Task: estimate the MS-PBEl result for Fe6BSi2 (P-62m) (+3% biaxial strain in the (0001) plane).
Answer: DOS near EF (about ±0.2 eV) 0.438 states/eV per atom, spin polarisation in the vicinity of the Fermi level -41.92 % and maximum local spin moment 2.303 μB

Task: estimate the r2SCAN result for AuAg6 (R-3m) (at 2.5 GPa).
Answer: DOS near EF (about ±0.2 eV) 0.265 states/eV per atom

Q: What does HSE06 give for MnRhNiAl (Pmmm) (remark: doubtful: it relaxed to a cell whose proportions differ from the given one's by over 8%)?
A: The DOS near EF (about ±0.2 eV) is 0.220 states/eV per atom, the spin polarisation in the vicinity of the Fermi level is 51.30 % and the maximum local spin moment is 4.126 μB.

Q: What does revTPSS give for SiGe (I-4m2)?
A: The DOS near EF (about ±0.2 eV) is 0.360 states/eV per atom and the mean magnitude of the group velocity on the Fermi surface is 13.14 10⁵ m/s.

Q: What does r2SCAN give for NbNi2 (Immm) (+2.4% shear strain between [001] and [100])?
A: The DOS near EF (about ±0.2 eV) is 0.701 states/eV per atom, the mean magnitude of the group velocity on the Fermi surface is 3.966 10⁵ m/s, the total energy per atom referenced to zero strain is 1.164 meV per atom and the τ_shear is 1.160 GPa.

Q: What does SCAN give for the Mn-In compound MnIn2 (P4/mmm)?
A: The DOS near EF (about ±0.2 eV) is 0.563 states/eV per atom, the mean magnitude of the group velocity on the Fermi surface is 6.072 10⁵ m/s, the spin polarisation in the vicinity of the Fermi level is -22.09 % and the maximum local spin moment is 3.522 μB.

Q: What does WC give for Ti5Ge2Si3 (P2/m)?
A: The DOS near EF (about ±0.2 eV) is 0.557 states/eV per atom.

Q: What does r2SCAN give for the V-Ru-Co-In compound VRuCoIn (P4mm)?
A: The DOS near EF (about ±0.2 eV) is 0.550 states/eV per atom, the mean magnitude of the group velocity on the Fermi surface is 2.063 10⁵ m/s, the spin polarisation in the vicinity of the Fermi level is 79.88 %, the Voigt–Reuss–Hill shear modulus is 89.00 GPa, the Hill Young's modulus EH is 229.0 GPa and the second-order elastic constant C11 is 306.3 GPa.

Task: estimate the PBEsol result for francium silver chloride (Fr2AgCl6) (Fm-3m) (at 6 GPa).
Answer: DOS near EF (about ±0.2 eV) 0.269 states/eV per atom

Task: estimate the r²SCAN+SOC result for tungsten aluminum carbide (W2AlC) (P63/mmc).
Answer: DOS near EF (about ±0.2 eV) 0.658 states/eV per atom

Q: What does HSE06 give for ZnSc2O (R-3m) (on the lattice of MgSc2O)?
A: The DOS near EF (about ±0.2 eV) is 0.525 states/eV per atom, the mean magnitude of the group velocity on the Fermi surface is 4.290 10⁵ m/s, the Voigt–Reuss–Hill shear modulus is 45.74 GPa, the Hill Young's modulus EH is 108.1 GPa, the second-order elastic constant C11 is 152.2 GPa and the second-order elastic constant C12 is 32.60 GPa.

Q: What does PBEsol give for the Fe-Co-Al compound FeCo5Al2 (I4/mmm)?
A: The DOS near EF (about ±0.2 eV) is 0.899 states/eV per atom, the spin polarisation in the vicinity of the Fermi level is -57.16 % and the maximum local spin moment is 2.672 μB.